LiMoN<sub>2</sub> (R3m) / r²SCAN / crystallographic density D<sub>x</sub> 5.65 g/cm^3 / cohesive energy 4.82 eV/atom / DOS at the Fermi level 0.59 per eV per atom
beta-K2SO4-type Ba<sub>2</sub>O<sub>4</sub>Si / r²SCAN / crystallographic density D<sub>x</sub> 5.44 g/cm^3 / formation energy with respect to competing phases -76 meV atom⁻¹ / cohesive energy 6.14 eV/atom; vs experiment: density 5.48 g/cm³ (Eu2+-activated phosphor)
F<sub>6</sub>MoTl<sub>2</sub> (P-3m1) / r2SCAN+U / crystallographic density D<sub>x</sub> 6.84 g/cm^3 / formation energy with respect to competing phases 5 meV atom⁻¹
Be<sub>3</sub>Se<sub>4</sub>Zn (I-42m) / r²SCAN / crystallographic density D<sub>x</sub> 4.59 g/cm^3 / formation energy with respect to competing phases 15 meV atom⁻¹ / cohesive energy 3.77 eV/atom
monoclinic Gd<sub>2</sub>MoO<sub>6</sub> / r²SCAN / crystallographic density D<sub>x</sub> 7.06 g/cm^3 / formation energy with respect to competing phases -51 meV atom⁻¹ / cohesive energy 6.56 eV/atom
FeH<sub>6</sub>Mg<sub>2</sub> (Fm-3m) / r²SCAN / crystallographic density D<sub>x</sub> 2.85 g/cm^3 / formation energy with respect to competing phases -132 meV atom⁻¹ / cohesive energy 2.78 eV/atom; vs experiment: density 2.76 g/cm³
Ca<sub>2</sub>FeIrO<sub>6</sub> double perovskite / r2SCAN+U / crystallographic density D<sub>x</sub> 6.20 g/cm^3 / formation energy with respect to competing phases 3 meV atom⁻¹
Ag<sub>2</sub>S<sub>3</sub>Si (P2<sub>1</sub>/c) / r2SCAN+rVV10 / crystallographic density D<sub>x</sub> 4.49 g/cm^3 / formation energy with respect to competing phases 7 meV atom⁻¹ / cohesive energy 3.85 eV/atom; vs experiment: density 4.3988 g/cm³ (monoclinic, calculated from X-ray cell)
B20 RuSi / r²SCAN / crystallographic density D<sub>x</sub> 8.24 g/cm^3 / formation energy with respect to competing phases -77 meV atom⁻¹ / cohesive energy 6.14 eV/atom; vs experiment: density 8.25 g/cm³ (FeSi type)
Cd<sub>5</sub>Se<sub>4</sub>Te (I-4) / r²SCAN / crystallographic density D<sub>x</sub> 5.56 g/cm^3 / formation energy with respect to competing phases 6 meV atom⁻¹ / cohesive energy 2.49 eV/atom
Al<sub>4</sub>CoGd (Cmcm) / r²SCAN / crystallographic density D<sub>x</sub> 5.23 g/cm^3 / formation energy with respect to competing phases 29 meV atom⁻¹ / cohesive energy 4.33 eV/atom / DOS at the Fermi level 0.33 per eV per atom
Ni<sub>3</sub>Sc (Pm-3m) / r²SCAN / crystallographic density D<sub>x</sub> 7.41 g/cm^3 / formation energy with respect to competing phases 38 meV atom⁻¹ / cohesive energy 4.86 eV/atom / DOS at the Fermi level 0.72 per eV per atom
Al<sub>12</sub>FeMn (Amm2) / r²SCAN / crystallographic density D<sub>x</sub> 3.47 g/cm^3 / formation energy with respect to competing phases 8 meV atom⁻¹ / cohesive energy 3.77 eV/atom / DOS at the Fermi level 0.24 per eV per atom
O<sub>4</sub>PtV (Cmmm) / r2SCAN+U / crystallographic density D<sub>x</sub> 8.29 g/cm^3 / formation energy with respect to competing phases 6 meV atom⁻¹
CCl<sub>2</sub>F<sub>2</sub> (Fdd2) / r2SCAN+rVV10 / crystallographic density D<sub>x</sub> 2.14 g/cm^3 / formation energy with respect to competing phases 29 meV atom⁻¹ / cohesive energy 3.57 eV/atom
LaSiTe<sub>3</sub> (R-3) / r2SCAN+rVV10 / crystallographic density D<sub>x</sub> 5.08 g/cm^3 / formation energy with respect to competing phases 100 meV atom⁻¹ / cohesive energy 4.23 eV/atom
FKS<sub>2</sub>Zr (P2<sub>1</sub>/m) / r2SCAN+rVV10 / crystallographic density D<sub>x</sub> 3.12 g/cm^3 / formation energy with respect to competing phases -9 meV atom⁻¹ / cohesive energy 5.18 eV/atom
O<sub>5</sub>Sr<sub>2</sub>Tl<sub>2</sub> (Cmc2<sub>1</sub>) / r²SCAN / crystallographic density D<sub>x</sub> 7.80 g/cm^3 / formation energy with respect to competing phases -8 meV atom⁻¹ / cohesive energy 4.27 eV/atom
As<sub>2</sub>Ge<sub>2</sub>Se<sub>5</sub> (P-3m1) / vdW-DF-cx / crystallographic density D<sub>x</sub> 5.74 g/cm^3 / formation energy with respect to competing phases 5 meV atom⁻¹
Lu<sub>6</sub>O<sub>12</sub>W (R-3) / r²SCAN / crystallographic density D<sub>x</sub> 9.76 g/cm^3 / formation energy with respect to competing phases -10 meV atom⁻¹ / cohesive energy 7.18 eV/atom
Cd<sub>4</sub>HgTe<sub>5</sub> (I-4) / r2SCAN+rVV10 / crystallographic density D<sub>x</sub> 6.18 g/cm^3 / formation energy with respect to competing phases 3 meV atom⁻¹ / cohesive energy 2.30 eV/atom
CoGa<sub>5</sub>Lu (P4/mmm) / r²SCAN / crystallographic density D<sub>x</sub> 8.45 g/cm^3 / formation energy with respect to competing phases -14 meV atom⁻¹ / cohesive energy 3.75 eV/atom / DOS at the Fermi level 0.25 per eV per atom
PbZr2O2 (I4/mmm) / HSE06 / crystallographic density D<sub>x</sub> 8.678 g/cm^3 / formation energy with respect to competing phases 138 meV atom⁻¹
rutile (O<sub>2</sub>Ti) / r2SCAN+U+rVV10 / crystallographic density D<sub>x</sub> 4.26 g/cm^3 / formation energy with respect to competing phases 5 meV atom⁻¹; vs experiment: density 4.25 g/cm³ (rutile)